Calculated properties

Formula & Symmetry & Theory & Remark & Result \\
\hline
Fm-3m RbH(100) on F-43m InSb(100) & - & r2SCAN+rVV10 & - & work of separation 0.500 J/m²; shortest distance across 1.86 Å; interface dipole -2.53 eV \\
Rh2Ir & Cmcm & DFT-r2SCAN & - & net moment 0.00 μB/atom \\
P41212 Ti5Si4(101) on P6422 TaSi2(10-10) & - & r2SCAN+rVV10 & - & work of separation 3.60 J/m²; shortest distance across 2.36 Å; contact potential 0.639 eV \\
AlAs(110) contacted by ErAs & - & r2SCAN with HSE06 band edges & this method failed a lab check: a barrier's change between two contacts on one III–V crystal; this method failed a lab check: a barrier's change between two nitrides or other such compounds on Si or Ge; 4f levels left out & electron barrier 1.09 eV; hole barrier 0.904 eV \\
I4/mmm In(110)/I4/mmm NbGa3(001) junction, fit 3 & - & r2SCAN+rVV10 & - & work of separation 1.74 J/m²; shortest distance across 2.78 Å; contact potential -0.294 eV \\
Pnma PtGe(101)/Pnma Sn2S3(101) junction & - & r2SCAN+rVV10 & this method failed a lab check: work of separation & work of separation 0.816 J/m² \\
P6/mmm ZrB2(10-11) on a P63/mmc BaAgP(0001) substrate & - & r2SCAN+rVV10 with HSE06 band edges & this method failed a lab check: a barrier's change between two metals on one substrate & electron barrier 0.935 eV; hole barrier -0.200 eV \\
In0.5625Ga0.4375As0.0625P0.9375/AlxGa1−xAs (x = 0.875), coherently strained to (001)-oriented Al0.875Ga0.125As & - & HSE06 + spin-orbit coupling & - & electron barrier from the first layer into the second 0.147 eV; hole barrier from the first layer into the second 0.0777 eV; theoretical first layer's gap 1.76 eV; theoretical second layer's gap 1.98 eV \\
P63/mmc Zr2InN(0001) on a Cmcm InPO4(001) substrate & - & r2SCAN+rVV10 with HSE06 band edges & this method failed a lab check: a barrier's change between two metals on one substrate & electron barrier 0.354 eV; hole barrier 4.17 eV \\
BaPbF4 & P4/mmm & G0W0 with spin-orbit coupling & - & theoretical band gap 6.47 eV \\
Pnma La2TiO5(010)/R-3m NaHoS2(10-14) junction & - & r2SCAN+rVV10 & - & work of separation 0.803 J/m²; shortest distance across 2.22 Å; interface dipole -1.50 eV \\
R-3m KLaO2(10-14)/F-43m ZnS(110) junction, fit 2 & - & r2SCAN+rVV10 & - & work of separation 0.657 J/m²; shortest distance across 1.94 Å; interface dipole -2.80 eV \\
R32 Ni3S2(10-11) on Pm-3m HoTl(110) & - & r2SCAN+rVV10 & - & work of separation 2.16 J/m²; shortest distance across 2.58 Å; contact potential 0.894 eV \\
SiGe(001) contacted by Li & - & r2SCAN with HSE06 band edges & - & electron barrier 0.189 eV; hole barrier 0.845 eV \\
Fm-3m ScSb(100) on R-3m CuFeO2(01-12) & - & r2SCAN+rVV10 with HSE06 band edges & this method failed a lab check: a barrier's change between two metals on one substrate & electron barrier 0.716 eV; hole barrier 0.999 eV \\
P63/mmc Ti3AlC2(0001) on Pna21 ZnGeN2(120), fit 2 & - & r2SCAN+rVV10 & - & shortest distance across 1.95 Å; interface dipole 0.600 eV \\
Fm-3m Al(100)/F-43m GaAs(100) junction, fit 2 & - & r2SCAN+rVV10 & - & shortest distance across 2.55 Å; interface dipole -1.47 eV \\
P6/mmm NdGa2(10-11) on a Fddd Ag2SeO4(011) substrate & - & r2SCAN+rVV10 with HSE06 band edges & this method failed a lab check: a barrier's change between two metals on one substrate; 4f levels left out & electron barrier -0.0474 eV; hole barrier 2.08 eV \\
I-4 Ni3P(100) on P-3m1 Co2AlSi2(11-20) & - & r2SCAN+rVV10 & - & work of separation 3.37 J/m²; shortest distance across 2.18 Å; contact potential -0.208 eV \\
vertical MoTe2/MgPSe3 heterostructure of monolayers & - & r2SCAN+rVV10 with HSE06 band edges & this method failed a lab check: barrier for holes & hole barrier from the lower sheet into the upper -1.54 eV \\
P21/m ZrSe3(001)/Fm-3m BaF2(111) junction & - & r2SCAN+rVV10 & - & work of separation 0.283 J/m²; shortest distance across 3.26 Å; interface dipole -0.171 eV \\
P-3m1 CaZn2As2(0001) on P-3m1 MgI2(0001) & - & r2SCAN+rVV10 & - & work of separation 0.296 J/m²; shortest distance across 3.19 Å; interface dipole 0.999 eV \\
film of Pmn21 Te2SO7(010) on R-3m RbSmSe2(10-14) & - & r2SCAN+rVV10 with HSE06 band edges & 4f levels left out & valence offset (film less substrate) -4.28 eV; conduction offset (film less substrate) -1.97 eV \\
Fm-3m CoSi2(111)/R-3m Bi2Te2S(0001) junction & - & r2SCAN+rVV10 & - & shortest distance across 2.70 Å; interface dipole 0.854 eV \\